Simulation summary

formula	symmetry	functional	result	experiment
ScSe	P63/mmc	GGA-PBEsol	crystallographic density D_x 5.180 g cm⁻³; mean nearest-neighbor separation 2.713 Å; unit-cell edge length a 3.721 Å; c lattice constant 6.627 Å; mean Se-site bond distance (CN = 6) 2.713 Å	-
NaLi3Cl4	Pm-3m	r²SCAN	crystallographic density D_x 2.133 g cm⁻³; mean nearest-neighbor separation 2.624 Å; unit-cell edge length a 5.248 Å; average distance from Na to its 6 nearest neighbors 2.624 Å; average distance from Li to its 6 nearest neighbors 2.624 Å	-
BAl₂As₂Sb	I4̄m2, No. 119	GGA-PBEsol	crystallographic density D_x 4.327 g cm⁻³; mean nearest-neighbor separation 2.360 Å; unit-cell edge length a 3.878 Å; c lattice constant 17.17 Å; mean B-site bond distance (CN = 4) 2.233 Å	-
ScAu₂	I4/mmm, No. 139	GGA-PBEsol	crystallographic density D_x 13.62 g cm⁻³; mean nearest-neighbor separation 2.850 Å; unit-cell edge length a 3.508 Å; c lattice constant 8.693 Å; mean Au-site bond distance (CN = 10) 2.881 Å	a = 3.508, c = 8.725 Å (MoSi2 type)
B2 ZrRu	Pm3̄m, No. 221	GGA-PBEsol	crystallographic density D_x 9.460 g cm⁻³; mean nearest-neighbor separation 2.799 Å; unit-cell edge length a 3.232 Å; mean Zr-site bond distance (CN = 8) 2.799 Å	a = 3.25 Å (CsCl type)
Hf₂ZrC₃	P3̄m1, No. 164	GGA-PBEsol	crystallographic density D_x 10.82 g cm⁻³; mean nearest-neighbor separation 2.310 Å; unit-cell edge length a 3.272 Å; c lattice constant 8.014 Å; mean Zr-site bond distance (CN = 6) 2.328 Å	-
zinc-blende boron antimonide	-	GGA-PBEsol	crystallographic density D_x 6.171 g cm⁻³; mean nearest-neighbor separation 2.263 Å; unit-cell edge length a 5.226 Å; mean Sb-site bond distance (CN = 4) 2.263 Å	-
CaGa₂	R3̄m, No. 166	GGA-PBEsol	crystallographic density D_x 4.187 g cm⁻³; mean nearest-neighbor separation 2.779 Å; unit-cell edge length a 3.730 Å; mean Ga-site bond distance (CN = 3) 2.629 Å	-